formula  symmetry  method  result
Nd2CuSbSe5  Pnma  derived from perturbation theory for the dielectric response (r²SCAN)  mean Born effective charge Z* of antimony 5.85 e; greatest of the three principal refractive indices 3.98
Ba2FeSbS5  Pnma, orthorhombic  derived from Berry phases for the Born charges (r²SCAN+rVV10)  mean Born effective charge Z* of antimony 3.56 e